Calculated properties

GeSiO₄ (space group #5)
functional: r2SCAN
a-axis lattice constant: 12.45 Å
lattice constant b: 5.066 Å
cell length c: 8.512 Å
density: 2.754 g/cm^3
mean NN distance: 1.656 Å
interaxial angle β in the conventional cell: 132.3 deg

TiTa₂NbC₄ (space group #10), substitutional B impurity at the C site (B_C) (next to 1 Nb, 3 Ta and 2 Ti), x_B = 12.5%
functional: PBEsol
a-axis lattice constant: 5.419 Å
lattice constant b: 3.132 Å
cell length c: 5.423 Å
average nearest-neighbor distance at the 6-coordinate dopant site: 2.231 Å
relative variation of the volume per atom: 1.035 %

In₄AsP₃ (space group #215), substitutional Se impurity at the As site (Se_As), 1 in every 4 substituted
functional: r2SCAN
a-axis lattice constant: 5.978 Å
average nearest-neighbor distance at the 4-coordinate dopant site: 2.732 Å
relative variation of the volume per atom: 1.246 %

WC-type MoN
functional: PBEsol
a-axis lattice constant: 2.842 Å
cell length c: 2.823 Å
density: 9.244 g/cm^3
mean NN distance: 2.165 Å
shortest interatomic distance d_min: 2.165 Å
experiment: a = 2.86, c = 2.804 Å (WC type); MoN (hexagonal): density = 9.2 g/cm³ (298 K)